DFT (PBEsol) predicts that the band of the bend of NH bonded to two Si (mixed with the antisymmetric Si-N stretch of NH bonded to two Si; the 2nd highest in wavenumber of 3 such; one mode per cell) at the reacting site after the step N-H* + HfBr4 → N-HfBr3* + HBr on β-Si3N4(0001) with surface densities of 6.0 nm⁻² for NH2 and 6.0 nm⁻² for NH (1.5 nm² cell) (remark: not checked against measurements; the product may have lower forms) has an integrated IR absorption intensity per cell, polarised along the surface normal of 14 km/mol.

rev-vdW-DF2 gives the band of the Si-Si stretch of SiH bonded to two Cl and Si (mixed with the symmetric Si-Cl stretch of Cl bonded to Si; motion of the slab's own bonds; one mode per cell) at the reacting site after the step SiH2Cl2(g) → SiHCl2* + H* (at two neighbouring top atoms (bare Si and bare Si)) on otherwise H-covered Si(111) (1.2 nm² cell) (remark: not checked against measurements; the product may have lower forms; less sure, as it couples to atoms that were held) an integrated IR absorption intensity per cell, polarised along the surface normal of 2.2 km/mol.

DFT (PBEsol) gives the band of the bend of OH bonded to Si (mixed with the motion of the slab's own bonds; Si-O stretch of OH bonded to Si; the 2nd highest in wavenumber of 3 such; one mode per cell) at the reacting site before the step O-H* + SiMe3(OEt) → O-SiMe2(OEt)* + CH4 on a-SiO2 (4.1 OH/nm²) (1.5 nm² cell) (remark: not checked against measurements; one small patch, and a learned potential made the glass; less sure, as it couples to atoms that were held; rough, from few k-points) an IIR per cell (in-plane, x + y) of 190 km/mol.

rev-vdW-DF2 gives the band of the antisymmetric Mo-F stretch of F bonded to Mo (3 modes per cell) at the reacting site before the step O-MoF5* + H2O → O-MoF4(OH)* + HF (earlier: MoF6 binds at O-H and loses F as HF) on OH-terminated α-Al2O3(0001) with 15.3 bridging OH nm⁻² (1.4 nm² cell) (remark: not checked against measurements; less sure, as it couples to atoms that were held) an integrated IR absorption intensity per cell, polarised along the surface normal of 9.5 km/mol.

rev-vdW-DF2 predicts that the band of the symmetric C-H stretch of CH3 bonded to O (one mode per cell) at the reacting site before the step OMe* → H2C=O* + H* (earlier: OMe is adsorbed alone) on bare Mo(110) (1.1 nm² cell) (remark: not checked against measurements) has an integrated IR absorption intensity per cell, polarised along the surface normal of 18 km/mol.

rev-vdW-DF2 predicts that the band of the up-and-down vibration of H bonded to three Ru (2 modes per cell) at the reacting site after the step H2 → H* + H* (H2 dissociates at a bond to H) on Ru(0001) with 0.25 ML of O in hcp hollows, (2×2) (1.0 nm² cell) (remark: not checked against measurements; the product may have lower forms) has an integrated IR absorption intensity per cell, polarised along the surface normal of 0.2 km/mol.

DFT (PBEsol) predicts that the band of the Mo-O stretch of O bonded to Mo (one mode per cell) at the reacting site after the step MoO2Cl2 → MoO2Cl* + Cl* on bare anatase (101) face of TiO2 (1.2 nm² cell) (remark: not checked against measurements; the product may have lower forms) has an integrated IR absorption intensity per cell, polarised along the surface normal of 50 km/mol.

DFT (PBEsol) gives the band of the bend of OH bonded to Ga (the higher in wavenumber of 2 such; one mode per cell) at the reacting site before the step O-GaMe2* + H2O → O-GaMe(OH)* + CH4 (earlier: GaMe3 binds at O-H and loses Me as CH4) on a-InGaZnO4 (6.9 OH/nm²) (1.2 nm² cell) (remark: not checked against measurements; one small patch, and a learned potential made the glass; noisy force constants; rough, from few k-points) an IIR per cell (in-plane, x + y) of 120 km/mol.

rev-vdW-DF2 predicts that the band of the Si-Cl stretch of Cl bonded to Hf and Si (mixed with the symmetric Si-Cl stretch of Cl bonded to Si; skeletal bend at Si bonded to three Cl and O; one mode per cell) at the reacting site after the step SiCl4 → SiCl3* + Cl* on bare monoclinic HfO2(-111) (1.3 nm² cell) (remark: not checked against measurements; the product may have lower forms) has an integrated IR absorption intensity per cell, polarised along the surface normal of 0.3 km/mol.